Simulation summary

face-centered cubic Cu, (111) facet, 12.6-Å-thick slab | PBEsol | surface energy: 2.02 J/m2 [experimental value: Cu (Fm-3m): mean surface energy 1.67 J/m²]
Ge5Si in R3, neutral Si vacancy (site 1 of 2), 24-atom cell | TASK | calculated gap between filled and empty levels: 0.000 eV
AgInS₂ in No. 33 | r2SCAN+rVV10 | formation energy: -0.61 eV/atom
WMo₂S₆ in No. 8 | MACE-MPA-0+D3(BJ) (machine-learned potential) | volume: 17.6 Å³/atom
Sc₂SeTe₂ in No. 187, neutral Se antisite on the Te site, 35-atom supercell, elemental reference states | PBE | formation energy: -0.46 eV
GaAlNP in No. 156, (112̄0) facet, 7.0-Å-thick slab | WC (remark: doubtful: it includes the strain energy of another functional's geometry) | surface energy: 0.63 J/m2
Co₃NiSi₈ in No. 65, neutral native Co interstitial, 24-atom supercell, elemental reference states | PBEsol | formation energy: -0.17 eV
CdZnTe₂ in No. 31 | PBE0@PBE | calculated smallest direct gap: 2.348 eV
Si₂CGe in No. 156 | PBE | lattice constant a: 3.464 Å | lattice constant c: 5.949 Å
CoCO₃ in No. 167, neutral O monovacancy, 40-atom host supercell | r²SCAN | net spin moment of the cell: 0.000 μB | largest spin moment on one atom: 2.592 μB
Ge7Si3 in Cm, neutral Si vacancy (site 3 of 3), 30-atom cell | PBEsol | mean outward shift of the defect site's first shell of neighbours: -0.400 Å | largest shift of a host atom: 0.686 Å
Mn2PAsS6 in Cm | r²SCAN | largest spin moment on one atom: 3.804 μB
Mg₃Hg₃SeS₅ in No. 8 | HSE06@PBE | calculated band gap: 1.57 eV
GeSi3C4 in Cm, (010) surface, 7.1 Å film | PBE | ionization potential: 4.97 eV
Cu2Sb-type MnAlGe, (100) facet, 5.8-Å-thick slab | PBEsol | work function: 4.64 eV
GeP in No. 12 | PBE+D3(BJ) | formation energy: -0.02 eV/atom [experimental value: formation enthalpy -21 kJ/mol (298.15 K)]